ordered CdSe₀.₅Te₀.₅ (space group R3m) by HSE06@PBE → calculated electronic band gap 0.93 eV
In₂GaAl₃P₂N₄ (space group P1), +3.6% biaxial strain in (001), no Poisson relaxation by PBE → calculated electronic band gap 0.94 eV
ordered Mg₀.₅Zn₀.₅O (space group P3m1), +1.6% (0001) biaxial strain by RPBE → calculated electronic band gap 1.90 eV [expt.: Mg0.5Zn0.5O (alloy): band gap = 4.5 eV (film, metastable solid solution)]
CsBiO₂ (space group C2/c) by AM05 → calculated electronic band gap 2.25 eV
CdHg₂S₃ (space group P3m1), cell parameters taken from CdHg₂Se₃ by HSE06 → calculated electronic band gap 0.65 eV
SiO₂ (space group Ima2) by HSE06@PBE → calculated electronic band gap 7.44 eV [expt.: SiO2 (quartz, P3121): band gap = 9.3 eV (single crystal, 298 K, indirect)]
ZrSi₂O₆ (space group C222), P = 3 GPa by HSE06 → calculated electronic band gap 6.77 eV
umangite (Cu₃Se₂), -1% (001) biaxial strain by LDA → calculated electronic band gap 0.00 eV
SnHfO₄ (space group P4̄2₁m) by PBE0@PBE → calculated electronic band gap 5.18 eV
PbGeAs2 (space group R3m), on the lattice of PbSiAs2 by HSE06 → calculated electronic band gap 0.00 eV
Ca₂Cd₂AlAs (space group P6̄) by PBEsol → calculated electronic band gap 0.00 eV
KLaTe₂ (space group R3̄m) by PBE0@PBE → calculated electronic band gap 2.85 eV